BaMgAu(1 0 0) (space group P4/nmm), 13.4 Å thin film by r2SCAN+SOC → work function Φ 2.76 eV
Nb<sub>2</sub>IrSi<sub>2</sub>(1 0 0) (space group P4/mbm), 12.2 Å thin film by optB88-vdW → work function Φ 4.54 eV